First-principles data

compound  symmetry  case  method  result  experiment
K2PbSnGeS4  No. 8  lattice parameters set to K2PbSnGeSe4 values  GGA-PBEsol  computed minimum direct band gap 1.091 eV  -
Ba2MgSeO6  No. 225  -  HSE06 hybrid DFT  computed minimum direct band gap 2.600 eV; median of the energy distribution of optical transitions 11.31 eV  -
BaTiSn2O6  No. 99  lattice parameters set to BaZrSn2O6 values  HSE06 hybrid DFT  computed minimum direct band gap 3.216 eV  -
rubidium hexafluoridobromate(V)  No. 166  -  RS-DDH  computed minimum direct band gap 7.139 eV  -
Mg3ZnTi2Si2O12  P1  -  GGA-PBEsol  computed minimum direct band gap 3.552 eV  -
ordered SnS1.5Se0.5  No. 156  -  PBEsol+D3(BJ)  computed minimum direct band gap 1.091 eV  -
anatase-type SnO2  I41/amd  -  revPBE0  computed minimum direct band gap 4.688 eV  SnO2 (rutile, P42/mnm): band gap 3.54 eV (298 K, direct)
Ba5Bi2OSe  P4/mmm  -  r2SCAN meta-GGA  computed minimum direct band gap 0.833 eV  -
zinc-blende gallium mononitride  -  uniaxial strain ε = -0.8% along [110]  CAM-B3LYP  computed minimum direct band gap 6.081 eV; strain energy Es 0.775 meV atom⁻¹; axial stress under uniaxial loading (tensile positive) -2.625 GPa  unstrained GaN (zincblende, F-43m): band gap 3.3 eV (0 K, direct)
C8H20Cu2I2N4S4  No. 2  -  SOGGA  computed minimum direct band gap 2.041 eV  -
Ge6SnSe8  No. 148  applied [1-100]–[0001] shear of +1.2%  HSE06 hybrid DFT  computed minimum direct band gap 0.946 eV  -
carborundum  No. 156  -  GW (G0W0@r²SCAN)  computed minimum direct band gap 3.985 eV  SiC (cubic, F-43m): smallest direct gap 6.0 eV (300 K)
NaCaSbCl6  No. 149  -  HSE06 hybrid DFT  computed minimum direct band gap 4.242 eV  -
Rb2NaCoH6  No. 164  -  DD-r²SCANH  computed minimum direct band gap 6.432 eV; median of the energy distribution of optical transitions 12.09 eV  -
CsNaZn2P2  No. 99  -  GGA-PBEsol  computed minimum direct band gap 0.615 eV  -
NaH6PO6  No. 19  external pressure of 7.5 GPa  GGA-PBEsol  computed minimum direct band gap 5.849 eV  -